Calculated properties

HSE06 hybrid DFT run on orthorhombic Co₆TaW (Pmm2, orthorhombic) finished: density of electronic states g(E) within roughly 0.4 eV on either side of the Fermi level = 0.440 states/eV per atom, spin polarization near the Fermi level = -18.08 %, maximum spin magnetic moment on a single atom = 1.576 μB
DFT (PBEsol) run on tetragonal AuS₂Tl (P4/mbm, tetragonal), Sn on the Tl site, substituted fraction x = 1/8 finished: substitutional energy = 0.5 eV
DFT (PBEsol) run on cubic Fe₂MnSi (Fm3̄m, cubic), Na on the Si site, substituted fraction x = 1/8 finished: lattice parameter along the a axis = 5.545 angstrom, mean dopant-site bond length (CN = 8) = 2.516 angstrom, relative variation of the volume per atom = 1.391 %
SG4 run on monoclinic AsGa₄P₃ (Pm, monoclinic), neutral vacancy on the P sublattice (site 4 of 6), relative to the pure elements, supercell of 32 atoms (remark: doubtful: it includes the strain energy of another functional's geometry) finished: formation enthalpy = 3.1 eV
r2SCAN meta-GGA run on orthorhombic Ag₂GeSeTe₂ (Cmc2₁, orthorhombic) finished: formation energy = -0.1 eV/atom
HSE06 hybrid DFT run on rhombohedral Ir₃Zn₂ (R3̄m, rhombohedral) finished: density of electronic states g(E) within roughly 0.4 eV on either side of the Fermi level = 0.391 states/eV per atom
HSE06 hybrid DFT run on monoclinic BiNbO₄ (C2/c, monoclinic), W on the Nb site, substituted fraction x = 1/4 (remark: doubtful: it includes the strain energy of another functional's geometry) finished: substitutional energy = 3.0 eV
r2SCAN meta-GGA run on orthorhombic AgBa₂Sr(010) (Pnma, orthorhombic), film thickness 16.6 Å finished: surface energy = 0.4 J/m^2
r2SCAN meta-GGA run on tetragonal Pd₃Te(110) (I4̄, tetragonal), film thickness 14.4 Å finished: theoretical band gap = 0.0 eV; vs measured: bulk Pd3Te (phase not stated): band gap = 0 eV (a metal, no gap)
DFT (PBEsol) run on orthorhombic FeGaGe(010) (Fddd, orthorhombic), film thickness 6.4 Å finished: total magnetic moment per atom = 0.5 Bohr magnetons per atom
r2SCAN-L run on tetragonal Ba₃O₅Si (I4/mcm, tetragonal), Au on the Si site, substituted fraction x = 1/4 (remark: doubtful: it includes the strain energy of another functional's geometry) finished: substitutional energy = 10.7 eV
r2SCAN meta-GGA run on orthorhombic Co₃IrRu (Imm2, orthorhombic) (remark: doubtful: it includes the strain energy of another functional's geometry) finished: formation energy = 0.2 eV/atom